| compound | symmetry | case | method | remark | highest zone-center phonon frequency [cm⁻¹] |
|---|---|---|---|---|---|
| KScHf<sub>2</sub>O<sub>6</sub> | Amm2 | - | SevenNet-l3i5 (machine-learned potential) | without LO-TO splitting | 777 |
| NbPtSe<sub>4</sub> | P2/m | - | GFN1-xTB (tight binding) | without LO-TO splitting | 208 |
| HfSeS | P-3m1 | +1.5% biaxial strain in the (0001) plane | PET-MAD-S 1.6+D3(BJ) (machine-learned potential) | without LO-TO splitting | 311 |
| NiCuAl<sub>2</sub> | P2/m | - | EAM (force field) | doubtful: it relaxed to a cell whose proportions differ from the given one's by over 8%; without LO-TO splitting | 342 |
| CuPt-ordered InP<sub>0.5</sub>As<sub>0.5</sub> | - | - | PW91 | without LO-TO splitting | 292 |
| Ga2ScAlO6 | R-3 | - | PBEsol | without LO-TO splitting | 683 |
| Al2NP | P3m1 | +1.2% biaxial strain in the (0001) plane | PBEsol | without LO-TO splitting | 642 |
| InTe | - | two-dimensional crystal | LDA | without LO-TO splitting | 212 |
| CdHgSSe | P3m1 | -1.5% uniaxial strain along [11-20] | PET-OMat-S (machine-learned potential) | without LO-TO splitting | 233 |
| Al6PAs4Sb | R3 | - | PET-OMAD-S (machine-learned potential) | without LO-TO splitting | 404 |
| Y2Re2AlSb | Amm2 | - | SevenNet-l3i5 (machine-learned potential) | without LO-TO splitting | 364 |
| Pb<sub>4</sub>SnSeTe<sub>4</sub> | Imm2 | - | PET-OMat-S (machine-learned potential) | without LO-TO splitting | 118 |